Simulation summary

- GaAlAsBi [R3m, no. 160], +1% equibiaxial strain in (11-20), other strain components zero: PET-OMAD-S (machine-learned potential) energy difference ΔE with respect to the unstrained lattice 1.935 meV atom⁻¹, average in-plane stress (σ<sub>xx</sub> + σ<sub>yy</sub>)/2 (tensile > 0) 1.105 GPa
- TiMoSe4 [P-6m2], +1% uniaxial strain along [0001]: PBE+D3(BJ) energy difference ΔE with respect to the unstrained lattice 0.172 meV atom⁻¹, axial stress under uniaxial loading (tensile positive) 0.516 GPa
- ordered Sn<sub>0.625</sub>Ge<sub>0.375</sub> [P-43m, no. 215], +2.4% equibiaxial strain in (001), other strain components zero: GFN1-xTB (tight binding) energy difference ΔE with respect to the unstrained lattice 13.87 meV atom⁻¹, average in-plane stress (σ<sub>xx</sub> + σ<sub>yy</sub>)/2 (tensile > 0) 2.961 GPa
- BaLiAgGeSe4 [I-4], +3% uniaxial strain along [001]: WC energy difference ΔE with respect to the unstrained lattice 2.019 meV atom⁻¹, axial stress under uniaxial loading (tensile positive) 0.797 GPa
- AuCuSn<sub>2</sub> [P-3m1, no. 164], -1.5% [0001] uniaxial strain: optB88-vdW (remark: doubtful) energy difference ΔE with respect to the unstrained lattice 1.754 meV atom⁻¹
- Nb3Ir [Pm-3n], -2.4% biaxial strain in the (001) plane: r2SCAN meta-GGA energy difference ΔE with respect to the unstrained lattice 33.54 meV atom⁻¹, average in-plane stress (σ<sub>xx</sub> + σ<sub>yy</sub>)/2 (tensile > 0) -13.23 GPa
- B<sub>2</sub>NP [R3m, no. 160], biaxial ε<sub>∥</sub> = +2%, (0001) plane: GFN1-xTB (tight binding) energy difference ΔE with respect to the unstrained lattice 10.08 meV atom⁻¹, average in-plane stress (σ<sub>xx</sub> + σ<sub>yy</sub>)/2 (tensile > 0) 8.897 GPa
- Pb<sub>2</sub>RuNbO<sub>6</sub> [P4/mmm, no. 123], +2% equibiaxial strain in (001), other strain components zero: MACE-MPA-0 (machine-learned potential) energy difference ΔE with respect to the unstrained lattice 11.95 meV atom⁻¹, average in-plane stress (σ<sub>xx</sub> + σ<sub>yy</sub>)/2 (tensile > 0) 6.724 GPa
- Ta<sub>6</sub>NbC<sub>7</sub> [Immm, no. 71], +2% equibiaxial strain in (010), other strain components zero: PET-OMat-S (machine-learned potential) energy difference ΔE with respect to the unstrained lattice 20.28 meV atom⁻¹, average in-plane stress (σ<sub>xx</sub> + σ<sub>yy</sub>)/2 (tensile > 0) 13.64 GPa
- YAgGe [P-62m, no. 189], -1% [11-20] uniaxial strain: PET-OMat-S (machine-learned potential) energy difference ΔE with respect to the unstrained lattice 0.676 meV atom⁻¹, axial stress under uniaxial loading (tensile positive) -1.024 GPa
- laffittite (AgHgAsS<sub>3</sub>), biaxial ε<sub>∥</sub> = -1.6%, (010) plane: DFT (PBE) energy difference ΔE with respect to the unstrained lattice 2.146 meV atom⁻¹, average in-plane stress (σ<sub>xx</sub> + σ<sub>yy</sub>)/2 (tensile > 0) -0.873 GPa
- CoNi2Cu2 [R-3m], -1.5% biaxial strain in the (0001) plane, other dimensions held: PET-OMat-S (machine-learned potential) energy difference ΔE with respect to the unstrained lattice 7.025 meV atom⁻¹, average in-plane stress (σ<sub>xx</sub> + σ<sub>yy</sub>)/2 (tensile > 0) -7.043 GPa
- NiO [P42/mmc], +2% uniaxial strain along [100], other dimensions held: DFT-LDA energy difference ΔE with respect to the unstrained lattice 3.676 meV atom⁻¹, axial stress under uniaxial loading (tensile positive) 6.266 GPa
- ordered Hf<sub>0.75</sub>Ti<sub>0.25</sub>N [Pmm2, no. 25], under uniaxial strain of -2.25% in the [001] direction, other dimensions fixed: DFT (PBE) energy difference ΔE with respect to the unstrained lattice 9.655 meV atom⁻¹, axial stress under uniaxial loading (tensile positive) -12.28 GPa
- half-Heusler YNiBi [F-43m, no. 216], biaxial ε<sub>∥</sub> = +1.5%, (001) plane: DFT (PBE) energy difference ΔE with respect to the unstrained lattice 5.398 meV atom⁻¹, average in-plane stress (σ<sub>xx</sub> + σ<sub>yy</sub>)/2 (tensile > 0) 2.584 GPa
- RuMnO4 [Pmmm], -2% biaxial strain in the (001) plane: SevenNet-l3i5 (machine-learned potential) energy difference ΔE with respect to the unstrained lattice 14.19 meV atom⁻¹, average in-plane stress (σ<sub>xx</sub> + σ<sub>yy</sub>)/2 (tensile > 0) -11.81 GPa
- HgZnSSe [P3m1], -1.5% biaxial strain in the (0001) plane: SevenNet-0 (machine-learned potential) energy difference ΔE with respect to the unstrained lattice 2.879 meV atom⁻¹, average in-plane stress (σ<sub>xx</sub> + σ<sub>yy</sub>)/2 (tensile > 0) -1.243 GPa
- TiOCl (titanium(III) oxychloride) [Pmmn, no. 59], biaxial ε<sub>∥</sub> = +3%, (001) plane: r²SCAN+D3(BJ) (remark: doubtful) energy difference ΔE with respect to the unstrained lattice 19.54 meV atom⁻¹, average in-plane stress (σ<sub>xx</sub> + σ<sub>yy</sub>)/2 (tensile > 0) 5.185 GPa
- Fe2Co2PtNi [Amm2], +2% biaxial strain in the (001) plane: MACE-MPA-0 (machine-learned potential) energy difference ΔE with respect to the unstrained lattice 3.099 meV atom⁻¹, average in-plane stress (σ<sub>xx</sub> + σ<sub>yy</sub>)/2 (tensile > 0) 2.147 GPa
- Cs5Sr2As3 [I4/mmm], +1.5% biaxial strain in the (100) plane, other dimensions held: PET-MAD-S 1.6 (machine-learned potential) energy difference ΔE with respect to the unstrained lattice 2.462 meV atom⁻¹, average in-plane stress (σ<sub>xx</sub> + σ<sub>yy</sub>)/2 (tensile > 0) 0.594 GPa
- hcp nickel, +1.6% [1-100] uniaxial strain: MACE-MPA-0 (machine-learned potential) energy difference ΔE with respect to the unstrained lattice 2.000 meV atom⁻¹, axial stress under uniaxial loading (tensile positive) 3.668 GPa
- hexagonal barium titanate, biaxial ε<sub>∥</sub> = -1%, (0001) plane: MACE-MPA-0 (machine-learned potential) energy difference ΔE with respect to the unstrained lattice 2.559 meV atom⁻¹, average in-plane stress (σ<sub>xx</sub> + σ<sub>yy</sub>)/2 (tensile > 0) -3.070 GPa
- AlNbO<sub>4</sub> (aluminum niobate) [Pbcn, no. 60], biaxial ε<sub>∥</sub> = -1.2%, (001) plane: r2SCAN meta-GGA energy difference ΔE with respect to the unstrained lattice 3.961 meV atom⁻¹, average in-plane stress (σ<sub>xx</sub> + σ<sub>yy</sub>)/2 (tensile > 0) -5.347 GPa
- HfTi3O8 [Pmmm], +1.6% uniaxial strain along [010]: GFN1-xTB (tight binding) energy difference ΔE with respect to the unstrained lattice 1.941 meV atom⁻¹, axial stress under uniaxial loading (tensile positive) 3.934 GPa
- WCrB<sub>8</sub> [C2/m, no. 12], biaxial ε<sub>∥</sub> = +2.4%, (010) plane: PET-OMat-S (machine-learned potential) energy difference ΔE with respect to the unstrained lattice 20.35 meV atom⁻¹, average in-plane stress (σ<sub>xx</sub> + σ<sub>yy</sub>)/2 (tensile > 0) 16.08 GPa
- Al6PAs3Sb2 [P3m1], +1.6% biaxial strain in the (10-10) plane: SevenNet-l3i5 (machine-learned potential) energy difference ΔE with respect to the unstrained lattice 4.176 meV atom⁻¹, average in-plane stress (σ<sub>xx</sub> + σ<sub>yy</sub>)/2 (tensile > 0) 1.643 GPa
- ordered Ge<sub>0.5</sub>Sn<sub>0.5</sub>I<sub>2</sub>, nanosheet, isotropic in-plane strain of +1.5%: PET-OMAD-S+D3(BJ) (machine-learned potential) energy difference ΔE with respect to the unstrained lattice 1.822 meV atom⁻¹, mean in-plane 2D stress (positive = tensile) 0.362 N/m
- BAs (boron arsenide) [P6<sub>3</sub>/mmc, no. 194], biaxial ε<sub>∥</sub> = -3%, (0001) plane: rev-vdW-DF2 energy difference ΔE with respect to the unstrained lattice 49.27 meV atom⁻¹, average in-plane stress (σ<sub>xx</sub> + σ<sub>yy</sub>)/2 (tensile > 0) -15.55 GPa
- MgTiGeO<sub>5</sub> [Amm2, no. 38], biaxial ε<sub>∥</sub> = +2.4%, (010) plane: rigid-ion Morse (force field) energy difference ΔE with respect to the unstrained lattice 8.280 meV atom⁻¹, average in-plane stress (σ<sub>xx</sub> + σ<sub>yy</sub>)/2 (tensile > 0) 4.786 GPa
- ordered InSe<sub>0.5</sub>S<sub>0.5</sub> [P-3m1, no. 164], biaxial ε<sub>∥</sub> = -3%, (0001) plane: PET-OMAD-S+D3(BJ) (machine-learned potential) energy difference ΔE with respect to the unstrained lattice 13.76 meV atom⁻¹, average in-plane stress (σ<sub>xx</sub> + σ<sub>yy</sub>)/2 (tensile > 0) -2.986 GPa
- ordered Ge<sub>0.625</sub>Si<sub>0.375</sub> [Pmm2, no. 25], -0.75% [100] uniaxial strain: r2SCAN meta-GGA energy difference ΔE with respect to the unstrained lattice 0.624 meV atom⁻¹, axial stress under uniaxial loading (tensile positive) -1.183 GPa
- ordered Ge<sub>2.5</sub>Si<sub>0.5</sub>N<sub>4</sub> [Pm, no. 6], +2% equibiaxial strain in (100), other strain components zero: PET-OMAD-S (machine-learned potential) energy difference ΔE with respect to the unstrained lattice 13.13 meV atom⁻¹, average in-plane stress (σ<sub>xx</sub> + σ<sub>yy</sub>)/2 (tensile > 0) 8.380 GPa